DFT results

Ga₂BP₃ (#156) (+2.4% uniaxial strain along [0001], other dimensions held) was studied in GW (G₀W₀@HSE06), where its calculated lowest direct band-gap energy E_dir equals 2.014 eV.
the Ca-Cu-Al compound CaCuAl (#187) was studied in PET-OMat-S (machine-learned potential) (remark: doubtful: it relaxed to a cell whose proportions differ from the given one's by over 8%), where its bulk modulus K equals 49 GPa.